Simulation summary

- NbCoPt2 (space group I4/mmm), double counting: fixed, kelvin: 600: PBEsol+DMFT at 600 K with a fixed double counting, paramagnetic paramagnet's gap by DMFT 0.0 eV, mass enhancement by DMFT 1.9, electronic heat capacity coefficient γ by DMFT, per formula unit 19.7 mJ/(mol K²), paramagnet's largest lasting local moment along one axis by DMFT 0.8 μB, largest instantaneous local moment along one axis by DMFT 1.71 μB
- RuP3 (space group P-1): r2SCAN volume 15 Å³ per atom
- GeAs2O4F2 (space group P1): PBE net magnetic moment 0.0 μB per atom
- Cs2PdI4 (space group I4/mmm): r2SCAN with spin-orbit coupling band gap with spin-orbit coupling in r2SCAN 1.14 eV
- brannerite-type CdV2O6 (space group C2/m): r2SCAN+U density 4.81 g/cm³, energy above competing phases -13 meV/atom [experiment: density = 4280 kg/m³]
- In3GaP4 (space group I-42m): r2SCAN density 4.60 g/cm³, energy above competing phases 11 meV/atom, cohesive energy 3.35 eV/atom
- BaMn3O4 (space group Pmn21), transition: Curie: r2SCAN linear response Curie-Weiss temperature by linear response -814 K
- Rb2KCoF6 (space group Fm-3m): r2SCAN electronic permittivity by r2SCAN 2.25